{"compound": "La3CoSb4Te2", "space_group": "P4/nmm, #129", "method": "DFT-r2SCAN", "ρ [g/cm3]": 7.01, "energy relative to the most stable decomposition products [meV per atom]": 38, "E_coh per atom [eV per atom]": 4.30, "total DOS at the Fermi energy [per eV per atom]": 0.25}
{"compound": "Na3AuO", "space_group": "Pm-3m, #221", "method": "r2SCAN+rVV10", "ρ [g/cm3]": 5.10, "energy relative to the most stable decomposition products [meV per atom]": 52, "E_coh per atom [eV per atom]": 2.91}
{"compound": "disodium chromate", "space_group": "Fd-3m, #227", "method": "r2SCAN+U", "ρ [g/cm3]": 3.13, "energy relative to the most stable decomposition products [meV per atom]": 28, "lab value": "Na2CrO4 (Cmcm): density = 2.72 g/cm³"}
{"compound": "Sc2BeB2C", "space_group": "Pmm2, #25", "method": "r2SCAN+rVV10", "ρ [g/cm3]": 3.61, "E_coh per atom [eV per atom]": 6.14, "total DOS at the Fermi energy [per eV per atom]": 0.328}
{"compound": "K4BeMnS4", "space_group": "P42/mmc, #131", "method": "DFT-r2SCAN", "ρ [g/cm3]": 2.30, "energy relative to the most stable decomposition products [meV per atom]": 69, "E_coh per atom [eV per atom]": 3.50}
{"compound": "MgMn2Fe3O8", "space_group": "Cm, #8", "method": "r2SCAN+U", "ρ [g/cm3]": 4.66, "energy relative to the most stable decomposition products [meV per atom]": 53}
{"compound": "PbPdTe", "space_group": "P213, #198", "method": "r2SCAN+rVV10", "ρ [g/cm3]": 9.92, "E_coh per atom [eV per atom]": 3.74, "total DOS at the Fermi energy [per eV per atom]": 0.302}
{"compound": "SrIr2", "space_group": "P63/mmc, #194", "method": "DFT-r2SCAN", "ρ [g/cm3]": 13.79, "E_coh per atom [eV per atom]": 5.67, "total DOS at the Fermi energy [per eV per atom]": 0.74}
{"compound": "Tl2CeCl6", "space_group": "Fm-3m, #225", "method": "DFT-r2SCAN", "ρ [g/cm3]": 4.64, "E_coh per atom [eV per atom]": 3.56}
{"compound": "Ba2AgO2Cl", "space_group": "R-3m, #166", "method": "r2SCAN+rVV10", "ρ [g/cm3]": 4.87, "energy relative to the most stable decomposition products [meV per atom]": 41, "E_coh per atom [eV per atom]": 4.70}
{"compound": "CsTl2SbF6", "space_group": "P-1", "method": "r2SCAN+rVV10", "ρ [g/cm3]": 6.40, "energy relative to the most stable decomposition products [meV per atom]": 39, "E_coh per atom [eV per atom]": 3.76}
{"compound": "MoTc2Al2Ge4", "space_group": "I4mm, #107", "method": "DFT-r2SCAN", "ρ [g/cm3]": 8.13, "energy relative to the most stable decomposition products [meV per atom]": 35, "E_coh per atom [eV per atom]": 4.86, "total DOS at the Fermi energy [per eV per atom]": 0.08}